| compound | space group | theory | result |
|---|---|---|---|
| Sr2PI | R-3m | r2SCAN+rVV10 | hole effective mass in the ab plane 2.7 m₀; m*h,∥c 4.5 m₀ |
| Ag5Br2F5 | P-1, No. 2 | r²SCAN | effective hole mass along a direction tilted 18° from the c axis 2.1 m₀; hole effective mass mh* at 34° from the (100) normal 3.9 m₀; hole mass 6° off [1−10] 6.8 m₀ |